Within RPBE//PBE0-D3(BJ), the gas-phase reaction Al(C2H5)Cl2 → AlHCl2 + C2H4 (remark: the same calculation in ωB97M-V missed its lab check) is found to have a ΔH_rxn at 298 K of 107.8 kJ mol⁻¹.
Within DD-PBE0 on r2SCAN geometries, amorphous GeO₂ with one added Na atom (q = +1, mean over supercells) (remark: not checked against measurements; a learned potential made the glass) is found to have a migration barrier over 10 Å from the lowest-energy site of 0.47 eV.
An N atom (bonded to 6 Ti at 2.12 to 2.16 Å; 3.6 Å into the electrode from the electrode's outer plane) in a stack of TiN(111)/a-HfO₂/TiN(111) stack with 5.2 extra O atoms per nm² was studied in LAK ΔSCF on r2SCAN geometries (remark: atoms' shifts narrowly missed their lab check; one small model of the interface; the stack has a lower, rebuilt form), where its N 1s BE (vs. E_F, calibrated to one measured line) equals 396.99 eV and its E_B(N 1s) − mean E_B(N 1s, electrode interior) equals 0.00 eV.
Within r2SCAN+rVV10, rutile-type TiO₂ ((100) film strained 25% of the way to the lattice of WO2, space group Pnnm) (remark: not checked against measurements) is found to have an average Ti bond length of 1.950 Å, a minimum Ti bond distance d_min of 1.935 Å, a CN_eff(Ti) of 6, a maximum Ti displacement from the ideal position of 0.00 Å and a maximum O displacement from the ideal position of 0.03 Å.
Within r2SCAN + T-matrix and Boltzmann transport, the point defect O(P) in zinc-blende indium phosphide (net charge -1 per defect, number density 1 x 10^20/cm^3, scattering by free charge carriers excluded) (remark: this method missed its lab check on dopants that give free carriers; the defect's scattering is probably a little low) is found to have a ⟨τ_ph-def⁻¹⟩ at 0.5 THz of 0.094 ns⁻¹, a ⟨τ_ph-def⁻¹⟩ at 1 THz of 2.5 ns⁻¹, a ⟨τ_ph-def⁻¹⟩ at 1.5 THz of 42 ns⁻¹, a ⟨τ_ph-def⁻¹⟩ at 2 THz of 64 ns⁻¹ and a ⟨τ_ph-def⁻¹⟩ at 3 THz of 41 ns⁻¹.
Within B2GP-PLYP-D3(BJ)//ωB97X-D3(BJ), the gas-phase dissociative electron attachment e⁻ + Ge(OH)(dmap) → Ge(OH) + dmap⁻ (dmap: 1-dimethylamino-2-propoxo) (remark: not checked against measurements) is found to have a minimum energy thermochemically required for the reaction at 0 K of 2.77 eV.
Within rev-vdW-DF2, Cl atom transfer from adsorbed SiCl₂ to the Si-terminated (112) surface of tetragonal MoSi₂, leaving SiCl* is found to have a Cl-Si separation at the saddle point for the dissociating bond of 2.32 Å, a ν‡ (magnitude of the imaginary frequency, fixed slab) of 59 cm-1, a net Bader charge of the adsorbate at the transition state of -0.40 e and a ΔE_ZPE‡ for the forward reaction of -0.02 eV.
Within transition-state theory on r2SCAN+rVV10, bis(tert-butylimido)bis(dimethylamido)molybdenum adsorbed on a full inhibitor layer of butanethiol (bound by BuSH → C4H9S* + ½ H2; 5.9 per nm²) on bare Mo(110) (1.54 nm² cell, gas at 10 Pa) (remark: not checked against measurements; with estimated vibrations) is found to have a log10(θ) at adsorption-desorption equilibrium for the intact molecule, 250 °C, reactions ignored of -10.2.
the reaction Ir(acac)(CO)2* → Ir(acac)(CO)* + CO* on Si-terminated IrSi(011) (axes b < a < c) (acac: acetylacetonate) was studied in rev-vdW-DF2 (remark: this method puts whole depositions too far uphill), where its reaction energy relative to isolated adsorbed species, without coadsorbate interactions equals -0.99 eV.
Within HSE06 on r2SCAN+rVV10 geometries, O-deficient, Er-doped monoclinic Hf₀.₅Zr₀.₅O₂ (P21/c), 6.25% of cation sites holding Er and 1.56% of O sites empty for charge neutrality (coherent with the (111) plane of the polar phase at 0% biaxial strain, in its own most stable orientation, one SQS supercell (Hf₁₅Zr₁₅Er₂O₆₃)) (remark: not checked against measurements; the monoclinic phase is strongly distorted; 4f levels left out) is found to have a computed band gap (counting any defect levels) of 5.40 eV.
Within HSE06-D3(BJ)//r2SCAN+rVV10, the etch step (*Si)2(*SiCl)GeCl + HCl(g) → (*Si)2GeCl2 + *SiHCl (HCl breaking the Ge-Si dimer bond; Ge in place of the reacting Si atom) on Si(100)-(2×1) slab fully Cl-capped at the dimers, one Cl per dimer atom (surface unit cell of 1.18 nm²) (remark: not checked against measurements) is found to have an initial-state adsorption energy E_ads (negative values indicate binding) of -0.20 eV and a ΔE_rxn (separated reactants → product) of 0.28 eV.
Within CCSD(T)//ωB97X-D3(BJ), the gas-phase dissociative electron attachment e⁻ + RuF3(NH2) → RuF2(NH2)⁻ + F (remark: not checked against measurements; a ground state's spin is unsure) is found to have a minimum energy thermochemically required for the reaction at 0 K of 1.46 eV.
the reaction RhCl(CO)2* + B* → Rh(CO)2* + BCl* on Rh(211) was studied in RPBE//rev-vdW-DF2 (remark: this method puts whole depositions too far uphill), where its reaction energy relative to isolated adsorbed species, without coadsorbate interactions equals -0.11 eV.
Within HSE06 hybrid DFT, N on O's site in amorphous In-Ga oxide (In:Ga = 1:2) (at an O site originally bonded to Ga at 1.85 Å, In at 2.12 Å, In at 2.19 Å, Ga at 2.21 Å) (remark: a learned potential made the glass; not checked against measurements, and a related check on crystals missed; a single hole may be bound too weakly; one site in one model; a lower form of another sort isn't counted) is found to have a (1+/0) CTL below the CBM of 0.00 eV, a (0/1-) CTL below the CBM of 2.86 eV, a (1+/0) CTL above the VBM of 2.88 eV and a (0/1-) CTL above the VBM of 0.03 eV.
Within scalar-relativistic Hartree-Fock, a pair of neutral Zn and Sr atoms in vacuum (lowest state found, referenced to the free atoms) (remark: not checked against measurements) is found to have an E_int at R = 3.25 Å of 0.435 eV and an E_int at R = 3.5 Å of 0.263 eV.
Within ωB97X-D3(BJ), gaseous ZrH3Cl⁺ (doublet, rearranged, cation of: chlorotrihydridozirconium) is found to have a shortest Zr–H distance of 1.796 Å and an internuclear separation R(Zr–Cl) of 2.251 Å.
Within r2SCAN + Boltzmann transport with a constant mean free path, intermetallic Ba₅Al₅Sn in P6̄m2, no. 187 (r²SCAN geometry) (remark: this method missed its lab check) is found to have a weak-field ordinary Hall coefficient at 295 K with the magnetic field along the a axis of 12.3 ×10⁻¹⁰ m³/C, a low-field ordinary Hall coefficient R_H at 295 K for B ∥ c of -3.55 ×10⁻¹⁰ m³/C and an ordinary Hall coefficient R_0 in the weak-field limit at 295 K, averaged over directions (negative for electron-like carriers) of 7.00 ×10⁻¹⁰ m³/C.
Within r2SCAN+rVV10, one gallium atom on an unsupported 1T-phase HfSe₂ monolayer with one selenium vacancy on the upper side (adsorption site on approach from below) (remark: this method missed its lab check) is found to have a vertical displacement from the sheet midplane, upward positive of -3.29 Å.
the gas-phase electron-impact dissociative ionization AsOF + e⁻ → O⁺ + AsF + 2e⁻ was studied in B2GP-PLYP-D3(BJ)//ωB97X-D3(BJ) (remark: not checked against measurements), where its minimum energy thermochemically required for the reaction at 0 K equals 19.16 eV.
H atoms randomly occupying interstitial sites in nickel monosilicide in Pnma, no. 62 (defect-to-lattice-site ratio 12.0:100) was studied in GGA-PBEsol, where its typical d_NN(H–H) equals 3.29 Å, its typical separation of H from its nearest Ni neighbour equals 1.67 Å, its typical separation of H from its nearest Si neighbour equals 1.96 Å, its typical d_NN(Ni–Ni) equals 2.66 Å, its typical separation of Ni from its nearest Si neighbour equals 2.28 Å and its typical d_NN(Si–Si) equals 2.61 Å.
The reaction Hf(C2H5)* + F* + C2H6(g) → Hf(C2H5)2* + HF(g) at a top Hf atom (originally bonded to 5 F and 1 O) on amorphous-phase HfO₂, θ(F) = 6.7 nm⁻² (surface unit cell of 1.19 nm²) was studied in RPBE//r2SCAN+rVV10 (remark: not checked against measurements; a state may be metastable; one patch of a glass that a learned potential made; the surface is metastable, as it has a lower form), where its reaction energy ΔE for taking up the ligand equals 3.04 eV.
Within DD-PBE0 on HSE06 geometries, the point defect V(N) in sinoite (disilicon dinitride oxide) (charge 0, spin 1/2, about C1 symmetry, nucleus: Si with 1 O at 1.65 Å and 2 N at 1.77 Å, 2.77 Å from the atom with the most spin) (remark: a lower, rearranged state exists; the state is in doubt; the isotropic part lacks core polarization) is found to have an isotropic hyperfine constant a(²⁹Si) of 64.9 MHz and a ²⁹Si dipolar hyperfine coupling T (A∥ = a_iso + 2T) of -8.72 MHz.
Within r2SCAN meta-GGA, a Ga atom (bonded to 4 O; 3.77 Å from the defect) at an O vacancy (charge +2; the missing O was bonded to 2 Ga and 1 Zn; nearest metals Ga at 1.8 Å, Ga at 2.0 Å, Zn at 2.3 Å, Zn at 3.0 Å and Zn at 3.7 Å) in low-density amorphous InGaZnO₄ (5.24 g/cm³) (remark: such values missed their lab check; a learned potential made the glass; includes a lasting rearrangement of the glass) is found to have a gallium-71 quadrupolar coupling C_Q of -18.0 MHz and an EFG asymmetry parameter η of 0.62.
Within r2SCAN-D4//ωB97X-D3(BJ), the gas-phase dissociation Ru(dmbd)(CO) → Ru(dmbd) + CO (dmbd: 2,3-dimethylbutadiene) (remark: not checked against measurements) is found to have a bond dissociation energy (BDE) at 0 K of 2.63 eV.
Within rev-vdW-DF2//r2SCAN+rVV10, the reaction Hf* + 4 F* → Hf vacancy + HfF4(g) at a top Hf atom (originally bonded to 6 F) on amorphous-phase HfOF₂ (surface unit cell of 1.39 nm²) (remark: not checked against measurements; one site of one small amorphous model) is found to have a desorption energy of the volatile etch product of 2.25 eV.
half-Heusler MgPdSb (r²SCAN geometry) was studied in PBEsol + Boltzmann transport with a constant mean free path (remark: the same calculation in r2SCAN missed its lab check), where its ordinary R_H (295 K, B → 0) equals 2.26 ×10⁻¹⁰ m³/C.
gaseous WO2Me (name: methyldioxotungsten) was studied in ωB97M-V//ωB97X-D3(BJ), where its W 5d character of the excess-electron orbital in the relaxed anion equals 61 %, its W 6s character of the excess-electron orbital in the relaxed anion equals 32 %, its O 2p character of the excess-electron orbital in the relaxed anion equals 4 % and its r_rms (added-electron orbital, anion at its optimized geometry) equals 1.6 Å.
Within RPBE//rev-vdW-DF2, the gas-to-solid reaction forming one TiSi₂(s) from TiCl₄(g) and 4 SiH₃CH₃(g), with 2 SiCl₂(g), 4 H₂(g) and 4 CH₄(g) as by-products (remark: this method missed its lab check, putting depositions too far uphill) is found to have a reaction energy without zero-point or thermal corrections of 1.64 eV, a reaction free energy at 200 °C with each gas at 1 bar of -1.05 eV, a reaction free energy at 300 °C with each gas at 1 bar of -1.60 eV and a reaction free energy at 400 °C with each gas at 1 bar of -2.15 eV.
Within PBE0-D3(BJ), the gas-phase reaction AuMe3(CO) → AuMe3 + CO (remark: this method missed its lab check) is found to have a bond dissociation energy at 298 K (as an enthalpy) of 108.8 kJ mol⁻¹ and an entropy change of the reaction at 298 K and 1 bar of 160 J/(mol K).
Within r2SCAN + Boltzmann transport with electron-phonon scattering, intermetallic Li₂CuSn in F4̄3m, no. 216 (remark: this method missed its lab check on Hall coefficients for a constant mean free path) is found to have an ordinary R_H (295 K, B → 0) of 2.01 ×10⁻¹⁰ m³/C and a lattice-scattering-limited Hall mobility at 295 K of 27 cm²/(V s).
Within r2SCAN+rVV10, trisilylamine adsorbed on fluorinated monoclinic ZrO2(-111), with 18.0 F per nm² (adsorbed as the whole molecule, 0.75 per square nanometre) (remark: the surface is metastable, as it has a lower form; a bond of the surface opens) is found to have an E_def,surf of 0.23 eV, an energy cost of distorting the adsorbate from its free geometry to its adsorbed geometry of 0.11 eV, an interaction energy (E_int) of the distorted fragments, adsorbate and surface of -0.98 eV and a nonlocal dispersion contribution to the adsorption energy of -0.38 eV.
Ti(NH3)CpCl2 adsorbed on N/Ti-terminated TiN(100) was studied in optB88-vdW//rev-vdW-DF2 (remark: the same calculation in rev-vdW-DF2 missed its lab check; some starts fell apart, so it may be short-lived), where its energy of formation from Ti(s), CH₄(g), HCl(g), NH₃(g) and H₂(g) equals -0.35 eV.